| Crystal | Case | Functional | Remark | Result |
|---|---|---|---|---|
| amorphous oxide with a metal composition of In:Ga:Zn = 2:1:2 | O atom (bonded to 1 In, 1 Ga and 2 Zn; 3.32 Å from the defect) at an O vacancy holding one H (charge -1; as H on metal; the missing O was bonded to 2 In and 2 Zn; nearest metals In at 2.0 Å, Zn at 2.0 Å, In at 2.1 Å, Zn at 2.3 Å and Ga at 3.4 Å) | DFT-r2SCAN | such values missed their lab check; a learned potential made the glass; it may ionize in a larger cell; metals trap two of the electrons, and in HSE06 such forms are almost never as stable as charge +1 | ¹⁷O quadrupole coupling C_Q (eQV_zz/h) 2.41 MHz; η (EFG) 0.21 |
| a-In2O3 | O atom (bonded to 4 In at 2.08 to 2.29 Å) (the lower in coupling of 2 such), quenched structure 6, no defects | LAK on r²SCAN geometries | such values missed their lab check; a learned potential made the glass | ¹⁷O quadrupole coupling C_Q (eQV_zz/h) -2.10 MHz |
| amorphous oxide of Ga and Zn in the atomic ratio 1:1 | O atom (bonded to 1 Ga and 2 Zn; 3.35 Å from the defect) at interstitial H (charge -1; as H on metal; nearest metals Zn at 1.6 Å, Zn at 2.0 Å, Zn at 3.2 Å, Ga at 3.2 Å and Zn at 3.5 Å) | DFT-r2SCAN | such values missed their lab check; a learned potential made the glass; usually not the lowest form at this charge; the sign means little, as η is near 1 | ¹⁷O quadrupole coupling C_Q (eQV_zz/h) -2.97 MHz; η (EFG) 0.97 |
| amorphous In-Ga-Zn oxide (In:Ga:Zn = 2:1:3) | O atom (neighbours Zn at 1.85 Å (which has 4 O), Zn at 1.91 Å (4 O), Zn at 1.94 Å (4 O); 3.01 Å from the defect) at an O vacancy holding one H (charge -1; as H on metal; the missing O was bonded to 2 In, 1 Ga and 1 Zn; nearest metals In at 2.0 Å, In at 2.2 Å, Zn at 2.5 Å, Ga at 3.0 Å and Zn at 3.1 Å) | LAK on r²SCAN geometries | such values missed their lab check; a learned potential made the glass; metals trap two of the electrons, and in HSE06 such forms are almost never as stable as charge +1 | ¹⁷O quadrupole coupling C_Q (eQV_zz/h) 5.48 MHz; η (EFG) 0.28 |
| amorphous Ga-Zn oxide (Ga:Zn = 1:2) | O atom (bonded to 1 Ga and 3 Zn at 1.87 to 2.13 Å) (the higher in coupling of 2 such), defect-free, quenched sample 7 | r²SCAN with semicore states | such values missed their lab check; a learned potential made the glass | ¹⁷O quadrupole coupling C_Q (eQV_zz/h) 3.63 MHz |
| amorphous oxide of In and Ga in the atomic ratio 1:1 | O atom (bonded to 2 In and 1 Ga; 2.95 Å from the defect) at an O vacancy (charge +2; the missing O was bonded to 3 In and 1 Ga; nearest metals In at 2.1 Å, Ga at 2.2 Å, In at 2.3 Å, In at 2.6 Å and Ga at 3.4 Å) | HSE06 on r²SCAN geometries | such values missed their lab check; a learned potential made the glass | ¹⁷O quadrupole coupling C_Q (eQV_zz/h) 5.24 MHz |
| amorphous oxide of In and Ga in the atomic ratio 1:2 | O atom (bonded to 1 In and 3 Ga; 2.74 Å from the defect) at an O vacancy holding one H (charge +1; as H on metal; the missing O was bonded to 2 In and 1 Ga; nearest metals Ga at 1.9 Å, In at 2.7 Å, Ga at 3.0 Å, Ga at 3.2 Å and In at 3.2 Å) | HSE06 on r²SCAN geometries | such values missed their lab check; a learned potential made the glass | ¹⁷O quadrupole coupling C_Q (eQV_zz/h) 2.65 MHz |
| amorphous oxide with a metal composition of In:Ga:Zn = 1:3:6 | O atom (bonded to 1 In, 1 Ga and 2 Zn; 2.97 Å from the defect) at an O vacancy with one H 2.3 Å away (charge -1; as H on metal; the missing O was bonded to 1 Ga and 3 Zn; the metals nearest to the vacant site are Ga at 1.5 Å, Zn at 1.7 Å, Zn at 1.7 Å, Zn at 2.6 Å and In at 3.4 Å) | HSE06 on r²SCAN geometries | such values missed their lab check; a learned potential made the glass; metals trap two of the electrons, and in HSE06 such forms are almost never as stable as charge +1 | ¹⁷O quadrupole coupling C_Q (eQV_zz/h) -3.26 MHz |
| amorphous oxide of Ga and Zn in the atomic ratio 1:5 | O atom (bonded to 1 Ga and 3 Zn; 3.99 Å from the defect) at an O vacancy (charge 0; the missing O was bonded to 1 Ga and 3 Zn; nearest metals Ga at 1.5 Å, Zn at 1.6 Å, Zn at 2.7 Å, Zn at 2.8 Å and Zn at 3.1 Å) | HSE06 on r²SCAN geometries | such values missed their lab check; a learned potential made the glass | ¹⁷O quadrupole coupling C_Q (eQV_zz/h) 2.69 MHz |
| amorphous Ga-Zn oxide (Ga:Zn = 5:1) | O atom (bonded to 2 Ga and 1 Zn; 2.59 Å from the defect) at interstitial H (charge -1; as H on metal; nearest metals Ga at 1.6 Å, Ga at 2.3 Å, Ga at 2.8 Å, Ga at 2.9 Å and Zn at 3.0 Å) | HSE06 on r²SCAN geometries | such values missed their lab check; a learned potential made the glass; usually not the lowest form at this charge | ¹⁷O quadrupole coupling C_Q (eQV_zz/h) 5.37 MHz |
| amorphous oxide of In and Zn in the atomic ratio 1:2 | O atom (bonded to 2 In and 1 Zn; 3.71 Å from the defect) at an O vacancy holding one H (charge -1; as H on metal; the missing O was bonded to 1 In and 3 Zn; nearest metals Zn at 1.9 Å, Zn at 2.1 Å, In at 2.3 Å, Zn at 2.4 Å and Zn at 2.8 Å) | HSE06 on r²SCAN geometries | such values missed their lab check; a learned potential made the glass; it may ionize in a larger cell; metals trap two of the electrons, and in HSE06 such forms are almost never as stable as charge +1 | ¹⁷O quadrupole coupling C_Q (eQV_zz/h) 3.75 MHz |
| amorphous oxide with a metal composition of In:Ga:Zn = 3:1:1 | O atom (bonded to 3 In and 1 Ga; 3.48 Å from the defect) at an O vacancy with one H 2.8 Å away (charge -1; as H on metal; the missing O was bonded to 3 In and 1 Ga; the metals nearest to the vacant site are Ga at 1.4 Å, In at 2.0 Å, In at 2.5 Å, In at 3.6 Å and Ga at 3.9 Å) | DFT-r2SCAN | such values missed their lab check; a learned potential made the glass; metals trap two of the electrons, and in HSE06 such forms are almost never as stable as charge +1 | ¹⁷O quadrupole coupling C_Q (eQV_zz/h) 1.99 MHz; η (EFG) 0.62 |
| a-Ga2O3 | O atom (bonded to 3 Ga; 3.86 Å from the defect) at interstitial H (charge +1; as a hydroxyl; nearest metals Ga at 2.4 Å, Ga at 2.5 Å, Ga at 2.5 Å, Ga at 2.6 Å and Ga at 3.0 Å) | DFT-r2SCAN | such values missed their lab check; a learned potential made the glass; the sign means little, as η is near 1 | ¹⁷O quadrupole coupling C_Q (eQV_zz/h) 4.96 MHz; η (EFG) 0.98 |
| amorphous In-Zn oxide (In:Zn = 1:1) | O atom (bonded to 3 In and 1 Zn; 3.11 Å from the defect) at interstitial H (charge -1; as H on metal; nearest metals In at 1.9 Å, In at 2.0 Å, In at 2.6 Å, In at 3.2 Å and In at 3.5 Å) | DFT-r2SCAN | such values missed their lab check; a learned potential made the glass; usually not the lowest form at this charge | ¹⁷O quadrupole coupling C_Q (eQV_zz/h) -2.88 MHz; η (EFG) 0.55 |
| amorphous oxide with a metal composition of In:Ga:Zn = 1:4:1 | O atom (of a hydroxyl; neighbours Zn at 2.01 Å (which has 4 O), In at 2.27 Å (5 O), In at 2.62 Å (7 O); H at 0.970 Å; 0.97 Å from the defect) at interstitial H (charge +1; as a hydroxyl; nearest metals Zn at 2.4 Å, In at 2.7 Å, In at 2.8 Å, Zn at 2.9 Å and Ga at 3.2 Å) | DFT-r2SCAN | such values missed their lab check; a learned potential made the glass | ¹⁷O quadrupole coupling C_Q (eQV_zz/h) -6.09 MHz; η (EFG) 0.13 |
| amorphous oxide of Ga and Zn in the atomic ratio 2:1 | O atom (bonded to 3 Ga; 2.54 Å from the defect) at an O vacancy holding one H (charge +1; as H on metal; the missing O was bonded to 2 Ga and 1 Zn; nearest metals Ga at 1.9 Å, Zn at 2.0 Å, Ga at 2.5 Å, Ga at 2.5 Å and Zn at 3.5 Å) | HSE06 on r²SCAN geometries | such values missed their lab check; a learned potential made the glass; includes a lasting rearrangement of the glass | ¹⁷O quadrupole coupling C_Q (eQV_zz/h) 5.88 MHz |
| amorphous oxide with a metal composition of In:Ga:Zn = 3:2:1 | O atom (bonded to 3 In and 1 Ga; 3.75 Å from the defect) at interstitial H (charge -1; as H on metal; nearest metals In at 1.8 Å, In at 2.2 Å, Zn at 2.8 Å, In at 3.2 Å and Ga at 3.4 Å) | HSE06 on r²SCAN geometries | such values missed their lab check; a learned potential made the glass; usually not the lowest form at this charge | ¹⁷O quadrupole coupling C_Q (eQV_zz/h) 3.36 MHz |
| amorphous In-Zn oxide (In:Zn = 1:3) | O atom (bonded to 1 In and 3 Zn at 1.96 to 2.37 Å), defect-free, quenched sample 6 | r²SCAN with semicore states | such values missed their lab check; a learned potential made the glass | ¹⁷O quadrupole coupling C_Q (eQV_zz/h) -1.87 MHz |
| amorphous In-Ga-Zn oxide (In:Ga:Zn = 1:2:1) | O atom (bonded to 1 In, 1 Ga and 1 Zn; 2.78 Å from the defect) at an O vacancy (charge +2; the missing O was bonded to 2 Ga and 1 Zn; nearest metals Ga at 2.5 Å, Zn at 2.7 Å, Ga at 2.7 Å, Ga at 2.9 Å and Ga at 3.1 Å) | LAK on r²SCAN geometries | such values missed their lab check; a learned potential made the glass | ¹⁷O quadrupole coupling C_Q (eQV_zz/h) 4.07 MHz |
| amorphous oxide with a metal composition of In:Ga:Zn = 2:3:1 | O atom (bonded to 4 In; 3.68 Å from the defect) at interstitial H (charge -1; as a hydroxyl; nearest metals In at 2.3 Å, Ga at 2.5 Å, Ga at 2.6 Å, Ga at 2.7 Å and Zn at 3.0 Å) | DFT-r2SCAN | such values missed their lab check; a learned potential made the glass; metals trap two of the electrons, and in HSE06 such forms are almost never as stable as charge +1; includes a lasting rearrangement of the glass | ¹⁷O quadrupole coupling C_Q (eQV_zz/h) -1.85 MHz; η (EFG) 0.66 |
| amorphous In-Zn oxide (In:Zn = 1:5) | O atom (bonded to 4 Zn; 3.30 Å from the defect) at an O vacancy with one H 3.5 Å away (charge -1; as H on metal; the missing O was bonded to 1 In and 3 Zn; the metals nearest to the vacant site are In at 1.6 Å, Zn at 1.9 Å, Zn at 2.6 Å, Zn at 2.6 Å and Zn at 3.0 Å) | DFT-r2SCAN | such values missed their lab check; a learned potential made the glass; metals trap two of the electrons, and in HSE06 such forms are almost never as stable as charge +1; includes a lasting rearrangement of the glass | ¹⁷O quadrupole coupling C_Q (eQV_zz/h) 2.87 MHz; η (EFG) 0.60 |
| a-InGaZnO4 (cooling rate 3 K/ps) | O atom (bonded to 2 In and 2 Ga; 2.77 Å from the defect) at interstitial H (charge -1; as a hydroxyl; nearest metals Zn at 2.5 Å, In at 2.6 Å, In at 2.7 Å, In at 2.7 Å and In at 2.7 Å) | HSE06 on r²SCAN geometries | such values missed their lab check; a learned potential made the glass; metals trap two of the electrons, and in HSE06 such forms are almost never as stable as charge +1; includes a lasting rearrangement of the glass | ¹⁷O quadrupole coupling C_Q (eQV_zz/h) -1.67 MHz |
| amorphous oxide with a metal composition of In:Ga:Zn = 10:1:1 | O atom (bonded to 4 In at 2.07 to 2.27 Å), quenched structure 7, no defects | r²SCAN with semicore states | such values missed their lab check; a learned potential made the glass | ¹⁷O quadrupole coupling C_Q (eQV_zz/h) 2.17 MHz |
| amorphous oxide of In and Zn in the atomic ratio 5:1 | O atom (bonded to 2 In and 2 Zn; 3.59 Å from the defect) at interstitial H (charge +1; as a hydroxyl; nearest metals Zn at 2.5 Å, In at 2.6 Å, In at 2.7 Å, In at 2.9 Å and In at 3.1 Å) | HSE06 on r²SCAN geometries | such values missed their lab check; a learned potential made the glass | ¹⁷O quadrupole coupling C_Q (eQV_zz/h) 2.79 MHz |
| amorphous In-Ga oxide (In:Ga = 1:5) | O atom (bonded to 2 In and 1 Ga; 2.59 Å from the defect) at an O vacancy with two H 3.9 and 4.1 Å away (charge 0; as two H on metals; the missing O was bonded to 3 Ga; the metals nearest to the vacant site are Ga at 2.1 Å, Ga at 2.1 Å, Ga at 2.8 Å, Ga at 2.9 Å and Ga at 2.9 Å) | HSE06 on r²SCAN geometries | such values missed their lab check; a learned potential made the glass; includes a lasting rearrangement of the glass | ¹⁷O quadrupole coupling C_Q (eQV_zz/h) 5.30 MHz |
| amorphous In-Ga-Zn oxide (In:Ga:Zn = 5:1:6) | O atom (bonded to 2 In and 2 Zn at 1.93 to 2.19 Å), defect-free, quenched sample 6 | r²SCAN with semicore states | such values missed their lab check; a learned potential made the glass | ¹⁷O quadrupole coupling C_Q (eQV_zz/h) 1.52 MHz |
| amorphous oxide with a metal composition of In:Ga:Zn = 2:1:1 | O atom (bonded to 3 In and 1 Ga at 2.02 to 2.29 Å), quenched structure 8, no defects | r²SCAN with semicore states | such values missed their lab check; a learned potential made the glass; the sign means little, as η is near 1 | ¹⁷O quadrupole coupling C_Q (eQV_zz/h) 2.09 MHz |
| amorphous oxide of In and Ga in the atomic ratio 3:1 | O atom (bonded to 1 In and 2 Ga; 3.72 Å from the defect) at an O vacancy holding one H (charge +1; as H on metal; the missing O was bonded to 4 In; nearest metals In at 2.0 Å, In at 2.2 Å, In at 2.4 Å, In at 2.6 Å and In at 3.3 Å) | HSE06 on r²SCAN geometries | such values missed their lab check; a learned potential made the glass | ¹⁷O quadrupole coupling C_Q (eQV_zz/h) 2.77 MHz |